Calculated properties

GGA-PBEsol gives LaMn3O4 (Pm-3n) a lowest zone-center optical phonon frequency (negative if imaginary) of 129.4 cm^-1. HSE12 gives ordered Hf0.25Zr0.75S0.25Te1.75 (P3m1, #156) a mean density of states in a window of roughly ±0.4 eV centred on EF of 0.119 states/eV per atom. GGA-PBEsol predicts that NaMgAsI6 (P312, #149) has a density ρ of 4.537 g/cm3, a ⟨dNN⟩ of 2.898 angstrom, a lattice parameter a of 7.299 angstrom, a c of 7.010 angstrom and an avg. NN distance at the As site (6 neighbors) of 2.855 angstrom. OFR2 predicts that MoCo2NiSi5 (Cm) has a calculated energy band gap of 0.00 eV. rev-vdW-DF2 predicts that As4SO7 (P-1, #2) (at 1.5 GPa) (remark: doubtful) has a hole effective mass (harmonic mean over directions) of 1.290 m0. DFT-LDA predicts that Y3InS6 (Cmc21, #36) (remark: doubtful) has a hole effective mass (harmonic mean over directions) of 0.633 m0. HSE06 hybrid DFT gives TaMoCo3Cu (R3m, #160) a magnetization M of 1.33 Bohr magnetons per atom. PBEsol+SOC gives MnAl2Ge (Cmcm, #63) (no spin) a ΔE vs. FM start of 2.79 meV per Mn atom. GGA-PBEsol predicts that Ag3TlGa2S6 (I-4, #82) has a bulk modulus B of 66 GPa. PET-OMat-S (machine-learned potential) predicts that Mn3Pt2Pd5 (P4/mmm) has an enthalpy of formation of -0.18 eV/atom. vdW-DF2 gives Hf5TaVC3 (P3m1) (at 4.5 GPa) a mean density of states in a window of roughly ±0.2 eV centred on EF of 0.608 states/eV per atom, a spin polarisation in the vicinity of the Fermi level of -7.47 % and a largest single-site spin moment (m_max) of 0.889 μB. HSE06 hybrid DFT gives Ti6GaSi (P-6m2) (remark: doubtful: it includes the strain energy of another functional's geometry) an enthalpy of formation of -0.42 eV/atom. HSE06+D3 predicts that C2H8Cl2N4Se2Zn (P-1) has a volume of 14.5 Å3/atom. GGA-PBEsol gives gallium niobate (GaNbO4) (C2/m, #12) (+1.5% uniaxial strain along [100], other dimensions held) a me* of 1.85 m0. r2SCAN meta-GGA gives pyrochlore bismuth pyrostannate (Fd-3m, #227) (-2% uniaxial strain along [110]) a density ρ of 8.533 g/cm3, a ⟨dNN⟩ of 2.122 angstrom, a minimum distance from Sn to its nearest neighbors of 2.041 angstrom, a longest Sn bond length in the first coordination shell of 2.080 angstrom and an average lateral strain of 0.623 %. DFT-LDA predicts that TaMnCo2 (P4/mmm, #123) (spins up-up-down) has a magnetization M of 0.19 Bohr magnetons per atom. HSE06 hybrid DFT predicts that SRO (SrRuO3) (P63mc, #186) (at 20 GPa) has a mean density of states in a window of roughly ±0.2 eV centred on EF of 0.489 states/eV per atom. GGA-PBEsol gives Fe4B3 (C2/c) a magnetization M of 0.89 Bohr magnetons per atom. PBEsol0+SOC gives Rb2TiWN4 (I-4, #82) (on the lattice of K2TiWN4) a calculated energy band gap of 3.56 eV. HSE06 hybrid DFT predicts that MgCu2Zn6 (C2/m, #12) has a calculated energy band gap of 0.00 eV. r2SCAN meta-GGA gives Mn3C4 (Immm, #71) (on the lattice of Mn3B4) a mean density of states in a window of roughly ±0.2 eV centred on EF of 0.522 states/eV per atom, a spin polarisation in the vicinity of the Fermi level of -1.15 % and a largest single-site spin moment (m_max) of 3.174 μB. mBJ predicts that LaSiO (R-3m, #166) has a me* of 0.29 m0. PBEsol+DMFT gives Sc4CoPd2Zn (R-3m) a largest paramagnetic-state d-shell local moment at long times of 0.196 μB, a max. instantaneous d moment of 1.441 μB and a mass enhancement m*/m of 1.090. rMS-RPBEl predicts that Ag2BiGaSe4 (C2/m, #12) (remark: doubtful: it includes the strain energy of another functional's geometry) has an enthalpy of formation of -0.15 eV/atom. GW (G₀W₀@PBEsol) gives InYAl2N4 (P3m1, #156) (+3% biaxial strain in the (0001) plane, other dimensions held) a calculated energy band gap of 2.02 eV. r2SCAN meta-GGA gives Mn2Rh3P (P-3m1) a volume of 13.7 Å3/atom. HSE06+D3(BJ) gives C14H10N4O4 (P-1, #2) (-1.6% uniaxial strain along [100]) a calculated Eg^dir of 4.227 eV. GAM predicts that Ir5Ag (P4/mmm, #123) has a mean density of states in a window of roughly ±0.2 eV centred on EF of 1.013 states/eV per atom. r2SCAN+SOC gives IrCu (Pm-3m, #221) a magnetization M of 0.45 Bohr magnetons per atom. HSE06+D3 gives HfTiS3Se (Pm) a lattice parameter a of 6.021 angstrom, a b of 3.538 angstrom, a c of 6.124 angstrom, a density ρ of 5.110 g/cm3, a ⟨dNN⟩ of 2.465 angstrom and a conventional unit-cell parameter β of 90.10 °. MACE-MPA-0+D3(BJ) (machine-learned potential) gives AgIn4AlSe8 (P-42m, #111) a C44 of 20.29 GPa, a polycrystalline Poisson's ratio ν (Hill average) of 0.312, a longitudinal acoustic velocity (polycrystalline average) of 3.200 km/s, a speed of sound (shear waves, polycrystal) of 1.674 km/s and a θD from the mean sound velocity of 184.5 K. HISS predicts that Cu2SnS2Te (Imm2, #44) has a calculated energy band gap of 1.27 eV.